Simulation summary

- silicon, substitutional selenium impurity next to a substitutional bismuth impurity, charge 0, spin 1/2, about C3v symmetry, nucleus: Si with 4 Si at 2.36 Å, 4.45 Å from the atom with the most spin, mean of 3 alike: DD-PBE0 on HSE06 geometries (remark: probably depends on the cell's size; the isotropic part lacks core polarization) isotropic hyperfine constant a(²⁹Si) -14.1 MHz, ²⁹Si dipolar hyperfine coupling T (A∥ = a$_{iso}$ + 2T) 0.09 MHz
- 4H-silicon carbide [P6$_{3}$mc, #186], titanium-for-silicon substitution next to a chlorine-for-carbon substitution, 4H polytype, charge +2, spin 1/2, on the quasi-cubic site of C and the quasi-cubic site of Si, about Cs symmetry, nucleus: Si with 4 C at 1.85 to 1.94 Å, 2.67 Å from the atom with the most spin, mean of 2 alike: DFT-HSE06 (remark: the isotropic part lacks core polarization) isotropic hyperfine constant a(²⁹Si) -19.5 MHz, ²⁹Si dipolar hyperfine coupling T (A∥ = a$_{iso}$ + 2T) -0.92 MHz
- zircon (ZrSiO$_{4}$), yttrium-for-zirconium substitution, charge 0, spin 1/2, about C1 symmetry, nucleus: Si with 4 O at 1.60 to 1.66 Å, 1.66 Å from the atom with the most spin: DD-PBE0 on HSE06 geometries (remark: the defect's images may have set the spin's place; the isotropic part lacks core polarization) isotropic hyperfine constant a(²⁹Si) 23.7 MHz, ²⁹Si dipolar hyperfine coupling T (A∥ = a$_{iso}$ + 2T) -0.86 MHz
- zinc blende SiGe, manganese-for-silicon substitution, an ordered alloy, charge +1, spin 1, about Td symmetry, nucleus: Si with 4 Ge at 2.40 Å, 7.86 Å from the atom with the most spin, mean of 12 alike: r2SCAN on HSE06 geometries (remark: may be spin-contaminated; the isotropic part lacks core polarization) isotropic hyperfine constant a(²⁹Si) 1.46 MHz, ²⁹Si dipolar hyperfine coupling T (A∥ = a$_{iso}$ + 2T) 0.80 MHz
- β-silicon nitride, nitrogen-site vacancy next to a hafnium-for-silicon substitution, charge -2, spin 1/2, on the N site with 3 Si at a mean 1.74 Å, about Cs symmetry, nucleus: Si with 4 N at 1.68 to 1.75 Å, 3.03 Å from the atom with the most spin, mean of 2 alike: r2SCAN on HSE06 geometries (remark: the isotropic part lacks core polarization) isotropic hyperfine constant a(²⁹Si) -9.63 MHz, ²⁹Si dipolar hyperfine coupling T (A∥ = a$_{iso}$ + 2T) -0.58 MHz
- α-quartz silica [P3$_{2}$21, #154], sulfur-for-oxygen substitution next to a carbon-for-oxygen substitution, charge +1, spin 1/2, about C1 symmetry, nucleus: Si with 3 O at 1.58 to 1.60 Å and 1 S at 2.27 Å, 3.61 Å from the atom with the most spin: DD-PBE0 on HSE06 geometries (remark: the isotropic part lacks core polarization) isotropic hyperfine constant a(²⁹Si) -68.1 MHz, ²⁹Si dipolar hyperfine coupling T (A∥ = a$_{iso}$ + 2T) -5.63 MHz
- α-alumina [R$\bar{3}$c, #167], silicon-for-aluminum substitution next to a calcium-for-aluminum substitution, charge +1, spin 1/2, about C1 symmetry, nucleus: Si with 6 O at 1.80 to 1.84 Å, part of the defect, 5.28 Å from the atom with the most spin: PBEsol on HSE06 geometries (remark: the isotropic part lacks core polarization) isotropic hyperfine constant a(²⁹Si) 0.69 MHz, ²⁹Si dipolar hyperfine coupling T (A∥ = a$_{iso}$ + 2T) -0.12 MHz